[MACE-MPA-0 (machine-learned potential)] Fe3PtNi4 (space group R-3m): formation energy = -0.05 eV atom⁻¹